Computed values

PBEsol predicts that GdScTe2 in R-3m (-1.6% uniaxial strain along [1-100]) has a magnetic moment of 1.7 μB per atom.
r²SCAN gives NiCo<sub>5</sub>Pd<sub>2</sub> in P3m1 a magnetic moment of 1.3 μB per atom.
vdW-DF-cx predicts that double perovskite MoCoBa$_2$O$_6$ (remark: not the ground state) has a magnetic moment of 0.3 μB per atom.
PBEsol predicts that NbVO<sub>4</sub> in Cmmm (+1.5% (001) biaxial strain) (remark: not the ground state) has a magnetic moment of 0.0 μB per atom.
PBEsol predicts that cubic potassium silver manganese fluoride (K2AgMnF6) in Fm-3m, cubic has a magnetic moment of 0.4 μB per atom.
PBE predicts that Fe<sub>2</sub>Pt<sub>3</sub>Ni<sub>3</sub> in Cmmm (pressure: 15 GPa) has a magnetic moment of 1.2 μB per atom.
PBE predicts that Ni<sub>3</sub>In in Pm-3m has a magnetic moment of 0.2 μB per atom.
r²SCAN gives Mg2MnAs2O8 in P21/c a magnetic moment of 0.0 μB per atom.
r²SCAN predicts that CsRb<sub>2</sub>FeF<sub>5</sub> in P4/mbm has a magnetic moment of 0.4 μB per atom.
PBEsol+U gives FeZn<sub>5</sub>O<sub>6</sub> in Cm a magnetic moment of 0.3 μB per atom.
r2SCAN+D3(BJ) gives a free-standing 2D crystal of NdLaTe<sub>6</sub> a magnetic moment of 0.4 μB per atom.
LDA gives FeMn<sub>2</sub>CSi in P4/mmm a magnetic moment of 0.4 μB per atom.
PBE+U predicts that Rb<sub>2</sub>CrVF<sub>10</sub> in Pmc2<sub>1</sub> has a magnetic moment of 0.0 μB per atom.
PBEsol gives Co<sub>3</sub>Cu<sub>3</sub>Sn<sub>2</sub> in Pmm2 (-2.25% strain along the [010] axis, no transverse cell relaxation) a magnetic moment of 0.2 μB per atom.
r²SCAN predicts that monoclinic potassium cobalt tin oxide (KCoSn3O8) in Cm, monoclinic has a magnetic moment of 0.0 μB per atom.
PBE predicts that Fe<sub>4</sub>PtNi<sub>2</sub> in R-3m has a magnetic moment of 1.9 μB per atom.